Task: estimate the r2SCAN meta-GGA result for a Zn atom (bonded to 4 O; 3.43 Å from the defect) at an O vacancy holding two H (charge +2; as one H on metal and a hydroxyl; the missing O was bonded to 2 Ga and 1 Zn; nearest metals Ga at 1.7 Å, Ga at 1.9 Å, In at 4.0 Å, Ga at 4.0 Å and Zn at 4.2 Å) in low-density non-crystalline InGaZnO₄ (mass density 5.24 g/cm³) (remark: not checked against measurements; a learned potential made the glass; without the cell's charged background, about 0.2 eV higher per unit of positive charge; with the core hole its sign may differ).
Answer: initial-state chemical shift of the Zn 1s binding energy from its mean in the defect-free film -0.06 eV and initial-state contribution to the Zn 1s binding energy shift, referenced to the same atom with no defect present 0.03 eV

Task: estimate the r2SCAN+rVV10 result for wurtzite AlN with Zn on 18.8% of the cation sites and compensating vacancies on 6.25% of the N sites (stress-free, one quasi-random Al39Zn9N45 cell).
Answer: ε_11^S (static, ⊥ c) 7.97 and c-axis static dielectric constant, strain-clamped 9.74

Task: estimate the optB88-vdW on rev-vdW-DF2 geometries result for an ordered monolayer of the phosphonic acid C4H11O3P (R-PO(OH)2 → RPO3* + H2, R = butyl) on bare TiN(100) (remark: this kind of calculation missed its lab check).
Answer: surface density that minimises the energy per adsorbed molecule (3.2, 3.74 and 4.48 compared) 3.20 molecules/nm²

Q: What does r2SCAN+rVV10 give for (1,5-cyclooctadiene)dimethylplatinum adsorbed on bare Cu(111) (associative (non-dissociative) adsorption at 1.14 nm⁻²)?
A: The distortion energy of the surface on adsorption is 0.02 eV, the energy cost of distorting the adsorbate from its free geometry to its adsorbed geometry is 0.16 eV, the interaction energy between the deformed adsorbate and the deformed surface is -1.25 eV and the ΔE_c,nl on adsorption (nonlocal dispersion term) is -0.79 eV.

Q: What does HSE06 hybrid DFT give for diffusion of interstitial B in zinc-blende Si₀.₅Ge₀.₅ (an ordered alloy, path: the lowest for long-range travel, charge +1) (remark: not checked against measurements)?
A: The activation barrier for hopping is 0.64 eV.

Q: What does r2SCAN+rVV10 give for one Cr atom on free-standing monolayer h-BN with a Stone-Wales defect (where it lands from below) (remark: the atom heals the defect)?
A: The Bader charge of Cr is 0.24 e, the Hirshfeld spin moment of Cr is 5.40 Bohr magnetons, the net spin moment is 6 Bohr magnetons and the shortest Cr–B distance d_min is 2.48 Å.

Q: What does r2SCAN + SOC give for Ca5 Cd1 Cu2 (No. 140) (structure optimized with r2SCAN)?
A: The average Fermi velocity is 4.41 ×10⁵ m/s.

Q: What does ωB97M-V/C-PCM//B3LYP-D4 give for the transformation of HF plus SiH₂F₂ into SiHF₃ plus H₂ under aqueous conditions (1 M in pure H2O, no dissociation, no explicit solvent waters) (remark: checked against only a few measurements)?
A: The G(products) − G(reactants) at 25 °C is -122.2 kJ mol⁻¹.

Q: What does ωB97M-V//ωB97X-D3(BJ) give for the metathesis reaction RhCl₃ + Si₂H₆ → RhHCl₂ + SiH₃SiH₂Cl in the gas phase (remark: not checked against measurements; a ground state's spin is unsure)?
A: The ΔH‡(298 K) relative to separated reactants on the triplet surface is -55.2 kJ mol⁻¹.

Task: estimate the PBEsol ΔSCF on r2SCAN+rVV10 geometries result for an N atom (in C8H26N4Sn; bonded to H, 2 C and Sn; donating an H bond to O) of reacted Sn(NMe2)4 (turned into C8H26N4Sn (with H2 from the slab, on O)) on (0001) face of low quartz (α-SiO₂), terminated by geminal silanols at 9.7 per nm² (coverage = 0.70/nm2) (remark: its lab check passed, but had no case like this; other products may be lower).
Answer: N 1s core-level binding energy (CLBE, from the surface's pre-adsorption vacuum level, aligned to one measured peak) 405.50 eV

Q: What does ωB97X-D3(BJ) give for gaseous Hf(NH2)(NMe2)2⁻ (singlet, anion of: amidobis(dimethylamido)hafnium)?
A: The smallest hafnium–nitrogen internuclear separation (central atom to ligand) is 2.077 Å, the maximum Hf–N distance (central atom to ligand) is 2.083 Å, the smallest N–Hf–N bond angle is 113 ° and the θ_max(N–Hf–N) is 124 °.

Q: What does r2SCAN+rVV10 give for CaHfO₃ in its perovskite form ((111)-oriented film under 0% biaxial strain, space group P21/c, pseudocubic setting with a ≤ b ≤ c) (remark: this method missed its lab check; r2SCAN+rVV10 missed a lab check of how strain shifts anatase's soft mode)?
A: The soft-mode frequency (E ∥ a) is 87 cm^-1, the soft-mode frequency (E ∥ b) is 187 cm^-1, the soft-mode frequency (E ∥ c) is 187 cm^-1, the proportion of the ionic dielectric response along a arising from the soft phonon is 0.29, the soft-mode dielectric strength normalised to the sum over all polar phonons (E ∥ b) is 0.26 and the relative weight of the soft mode in the phonon part of the permittivity (E ∥ c) is 0.26.

Q: What does r2SCAN+rVV10 give for AbA/CaC/AbA/BaB-stacked 4-layer MoS₂ (sites labeled bottom to top, uppercase for anions and lowercase for cations)?
A: The interlayer gap d between layers 1 and 2 from the bottom, measured between facing atomic planes is 3.100 Å, the interlayer gap d between layers 2 and 3 from the bottom, measured between facing atomic planes is 3.093 Å and the interlayer gap d between layers 3 and 4 from the bottom, measured between facing atomic planes is 3.118 Å.

Task: estimate the transition-state theory on HSE06-D3(BJ)//r2SCAN+rVV10 result for the reaction N-H* + Ru(tmm)(CO)3 → N-Ru(CO)3(tmm·H)* (with one of the surface's NH2 pulled off it and onto the Ru in the product's settled form, so that the unit has no bond to the surface; Ru(tmm)(CO)3 = tricarbonyl(trimethylenemethane)ruthenium) on AlN(0001) with 0.75 ML NH₂ + 0.25 ML NH₃ on the surface Al atoms (1.00 nm² surface unit cell, gas-phase pressure of 10 Pa) (remark: r2SCAN+rVV10 missed its lab check on sticking probabilities; a lower path may exist; a product has no bond to the surface, and might desorb; other bonds change too; the polar slab has an unscreened field; the product can fall back, so it assumes a further step that takes 1 s; with estimated vibrations).
Answer: log₁₀ of the net reaction rate per surface site (s⁻¹) at 150 °C, side reactions ignored -31.6, log₁₀ of the net reaction rate per surface site (s⁻¹) at 250 °C, side reactions ignored -28.1, log₁₀ of the net reaction rate per surface site (s⁻¹) at 350 °C, side reactions ignored -25.6 and log₁₀ of the net reaction rate per surface site (s⁻¹) at 450 °C, side reactions ignored -23.8

Q: What does ωB97M(2)//PBE0-D3(BJ) give for the gas-phase reaction SiF(NMe2)3 → Si(NMe2)3 + F?
A: The bond dissociation enthalpy (BDE) at 298 K is 678.6 kJ mol⁻¹.

Q: What does r2SCAN+rVV10 give for the reaction MoO2Br* + H2 → MoHOBr(OH)* on non-crystalline Si₃N₄ with 4.3 NH₂ and 4.3 NH groups per square nanometre and MoO₂Br grafted onto N by reaction of MoO₂Br₂ with a surface N-H group (HBr released) (simulation cell cross-section 1.16 nm²) (remark: not checked against measurements; a lower path may exist; its edge-sharing tetrahedra may be unusually reactive; one patch of a glass that a learned potential made; the precursor's own reaction is doubtful; the slab has a lower form)?
A: The reaction barrier from the adsorbed state is 1.93 eV and the apparent activation energy relative to the separated reactants is 1.84 eV.

Q: What does r2SCAN+rVV10 give for the reaction Ti(OCH3)4* + 4 H* (on O) → Ti vacancy holding 4 H + Ti(OCH3)4(g) at a top Ti atom (originally bonded to 5 O) on bare anatase TiO2(101) (1.55 nm² cell) (remark: not checked against measurements; a state may be metastable)?
A: The desorption energy (E_des) of the etch product is 2.76 eV.

Q: What does r2SCAN meta-GGA give for an ordered alloy with Te on 1 of 16 Si sites in Si (Fd-3m) (neutral Si15Te cell of symmetry F-43m, in shear on (111) along [11-2], other stresses relaxed) (remark: not checked against measurements; another distortion may set in much earlier; the functionals may not fail in the same way; earlier instabilities weren't tested)?
A: The τ_ideal (true shear stress, first peak) is 7.64 GPa, the engineering shear strain γ at the ideal shear strength is 42 % and the change in ideal shear strength relative to the pure host is -19.2 %.

Task: estimate the r2SCAN+rVV10 result for the etch step *HfF + HF(g) → *HfF-F + H (on 1 O) (HF splitting its H-F bond; once the site has reacted with 1 HF) on clean m-HfO₂(1̄11) (1.31 nm^2 surface supercell) (remark: not checked against measurements; a higher saddle may lie on the way; the saddle covers only a later part of the step).
Answer: activation barrier relative to the initial state 0.08 eV and E_TS relative to the separated reactants -1.48 eV

Task: estimate the DFT (PBEsol) result for off-center F_Al in Al3 Nb1 (No. 139) (Wyckoff position 2b (Al), D0_22 phase) (remark: not checked against measurements).
Answer: E_f − E_f,min for F sites, Al-rich limit bounded by zero native defect formation energy 3.51 eV, E_f − E_f,min for F sites, Nb-rich limit bounded by zero native defect formation energy 0.01 eV and relative formation energy of F (most stable site = 0) at chemical potentials midway between the two limits 1.46 eV

Q: What does transition-state theory on optB88-vdW//r2SCAN+rVV10 (no better than guessing on published processes) give for the initial uptake of bis(ethylcyclopentadienyl)ruthenium after the inhibitor hexamethyldisilazane (100 Pa; a layer with a one-molecule gap in each cell wherever it stays, which leaves SiOCH with none) on bare Cu(111) versus methylated amorphous SiO2 (a model of SiOCH), with 2.8 Si-CH3 and 1.4 OH per nm² (precursor at 10 Pa) (remark: r2SCAN+rVV10 missed its lab check on sticking probabilities; first steps on ideal surfaces, not a film's selectivity; one patch of a glass that a learned potential made; the limits are for a further step that takes 1 s or no time; the slab may have a lower form; this approach missed its lab check on selectivity; uptake on Cu(111) may be too high; uptake on SiOCH may be too high)?
A: The lower bound on the uptake rate on Cu(111) relative to that on SiOCH at 150 °C, as log10 is 9.4, the lower bound on the uptake rate on Cu(111) relative to that on SiOCH at 250 °C, as log10 is 9.8, the lower bound on the uptake rate on Cu(111) relative to that on SiOCH at 350 °C, as log10 is 7.6, the upper bound for the uptake rate on Cu(111) relative to that on SiOCH, as log10, at 150 °C is 18.1, the upper bound for the uptake rate on Cu(111) relative to that on SiOCH, as log10, at 250 °C is 13.2 and the upper bound for the uptake rate on Cu(111) relative to that on SiOCH, as log10, at 350 °C is 10.4.

Q: What does optB88-vdW//rev-vdW-DF2 give for CH₃C(CH₂)CH₃* → CH₃C(CH₂)CH₂* + H* on Mo(110) (remark: not checked against measurements)?
A: The ΔE of reaction with adsorbates at infinite separation is -0.80 eV.

Task: estimate the ωB97M-V//ωB97X-D3(BJ) result for the gas-phase dissociative electron attachment e⁻ + BO(OH) → BO + OH⁻ (remark: not checked against measurements).
Answer: thermodynamic threshold energy at 0 K 4.51 eV

Q: What does optB88-vdW//rev-vdW-DF2 give for the reaction CHCHCHCH* + O* → CHCHCHC* + OH* on the Ru(0001) surface (remark: not checked against measurements)?
A: The ΔE of reaction with adsorbates at infinite separation is 0.36 eV.

Task: estimate the r2SCAN meta-GGA result for an O atom (bonded to 1 In and 2 Ga; 3.05 Å from the defect) at an O vacancy holding two H (charge +2; as one H on metal and a hydroxyl; the missing O was bonded to 1 In, 1 Ga and 2 Zn; nearest metals In at 2.0 Å, Zn at 2.2 Å, Zn at 2.4 Å, Ga at 2.6 Å and Zn at 3.5 Å) in a-InGaZnO (In:Ga:Zn = 1:1:2) (remark: such values missed their lab check; a learned potential made the glass; includes a lasting rearrangement of the glass).
Answer: ¹⁷O quadrupole coupling constant (C_Q) 5.78 MHz and electric field gradient asymmetry parameter 0.54

Task: estimate the ωB97M-V/SMD//B3LYP-D4 result for the aqueous oxidation of the Si-Si bond of SiH2(OH)-Si(GeH3)3 (a cluster model of SiGe) by peracetic acid (stepwise oxidation mechanism, 3 additional explicit waters, etchant concentration 1 mol/L) (remark: this method missed its lab check).
Answer: Gibbs free energy of the reactant complex relative to the separated reactants at 25 °C 21.5 kJ mol⁻¹, ΔG(INT) vs. separated reactants (adduct, 25 °C) 67.6 kJ mol⁻¹, Gibbs free energy change from the free reactants to the second transition state (Si–O bond forms as the Si–Si and O–O bonds break) at 25 °C 79.7 kJ mol⁻¹ and ΔG(separated reactants → product complex) at 25 °C -493.9 kJ mol⁻¹

Task: estimate the optB88-vdW//rev-vdW-DF2 result for the elementary step CHNH₂* → CHNH* + H* on the Ni-terminated (100) surface of δ-Ni₂Si (axes b < a < c) (remark: not checked against measurements).
Answer: ΔE of reaction with adsorbates at infinite separation -0.14 eV

Q: What does HSE06 (relaxed in HSE06) give for an interstitial O2 molecule in amorphous In-Zn oxide (In:Zn = 1:5) (Fermi level at the conduction band minimum, against O2 gas) (remark: a learned potential made the glass; not checked against measurements, and a related check on crystals missed; without dispersion)?
A: The σ(E_f) across void-adjacent sites for q = -1 is 0.65 eV and the σ(E_f) across void-adjacent sites for q = -2 is 0.74 eV.

Q: What does rev-vdW-DF2 give for P on S's site beside a vacancy of S in the same plane in free-standing monolayer 2H-WS2 (remark: such values missed their lab check)?
A: The donor level (1+/0) above E_v is -0.29 eV, the donor level (1+/0) below E_c is 2.15 eV, the (+1/0) charge transition level relative to the vacuum level is -6.22 eV, the acceptor level (0/1-) above E_v is 0.56 eV, the acceptor level (0/1-) below E_c is 1.30 eV and the (0/-1) charge transition level relative to the vacuum level is -5.37 eV.

Task: estimate the r2SCAN+rVV10 result for a free-standing (11-20) film of 10 cation layers cut from wurtzite (P63mc) ZnO (with 1 NH3 taken up on each face per 29 Å² cell) (remark: not checked against measurements).
Answer: percentage change from bulk in the separation of cation layers 1 and 2 (labelled from the surface inwards, mean of upper and lower faces) -10.9 %, percentage change from bulk in the separation of cation layers 2 and 3 (labelled from the surface inwards, mean of upper and lower faces) 3.1 %, percentage change from bulk in the separation of cation layers 3 and 4 (labelled from the surface inwards, mean of upper and lower faces) -1.4 %, percentage change from bulk in the separation of cation layers 4 and 5 (labelled from the surface inwards, mean of upper and lower faces) 0.8 % and percentage change from bulk in the separation of cation layers 5 and 6 (labelled from the surface inwards, mean of upper and lower faces) -0.7 %

Q: What does scalar-relativistic PBE0 give for an isolated pair of neutral Mg and Hg atoms (lowest electronic state found, relative to the separate atoms) (remark: not checked against measurements)?
A: The interaction potential at an internuclear distance of 0.6 Å is 799.8 eV, the interaction potential at an internuclear distance of 0.7 Å is 475.9 eV, the interaction potential at an internuclear distance of 0.8 Å is 298.0 eV, the interaction potential at an internuclear distance of 0.9 Å is 192.3 eV, the interaction potential at an internuclear distance of 1 Å is 124.9 eV and the interaction potential at an internuclear distance of 1.1 Å is 81.87 eV.

Q: What does scalar-relativistic r2SCAN give for a pair of neutral Ag atoms in vacuum (lowest state found, E_int/V_nn, with V_nn the nuclear repulsion energy) (remark: not checked against measurements)?
A: The V(r)/[Z₁Z₂e²/(4πε₀r)] at a separation of 1.4 Å is 0.00192, the V(r)/[Z₁Z₂e²/(4πε₀r)] at a separation of 1.5 Å is 0.00131, the V(r)/[Z₁Z₂e²/(4πε₀r)] at a separation of 1.6 Å is 0.000863, the V(r)/[Z₁Z₂e²/(4πε₀r)] at a separation of 1.8 Å is 0.000321, the V(r)/[Z₁Z₂e²/(4πε₀r)] at a separation of 2 Å is 5.35e-05 and the V(r)/[Z₁Z₂e²/(4πε₀r)] at a separation of 2.2 Å is -7.23e-05.